Computed values

Sc₂Ca₉O₁₂ (P3̄m1, #164) by DFT-HSE06 → formation energy -3.14 eV/atom
CsTeO₂F (P2₁/c, #14) by r2SCAN+rVV10 → net magnetic moment 0.00 μB/atom
Be₂CaSrO₄ (I4̄, #82) by evGW0 from r2SCAN → least direct gap by evGW0 7.87 eV
Hf₂CsOTe₂ (P4/mmm, #123) by r2SCAN+rVV10 → surface energy of the lowest termination of the easiest face 0.35 J/m²
1T-tantalum carbosulfide by r2SCAN+rVV10 → bulk modulus 78 GPa
2H-molybdenum disulphide by r2SCAN+rVV10 → density 4.86 g/cm³, energy above competing phases 5 meV/atom, cohesive energy 5.04 eV/atom; vs measured: density 5.06 g/cm³ (hexagonal, molybdenite, 288 K), cohesive energy 1488.1 kJ/mol (molybdenite-2H, 298 K, enthalpy of atomisation from thermochemical data)
YCa₄Te₅ (I4/mmm, #139) by r2SCAN+rVV10 → net magnetic moment 0.00 μB/atom
Mg9Be (Pmmn) by DFT-r2SCAN → shear modulus 18 GPa, Young's modulus 47 GPa